{"compound": "N2H4(ads) → 2 NH2(ads) on Mo(110) with 10.7 preadsorbed O atoms per nm²", "system": "in-plane cell area 1.12 nm²", "method": "harmonic transition-state theory on RPBE//rev-vdW-DF2", "remark": "the layer has a lower arrangement that the search missed; any barrier to entering the layer is left out", "base-10 logarithm of the reaction probability per incident gas molecule at 300 °C, if not blocked by the layer": -3.5}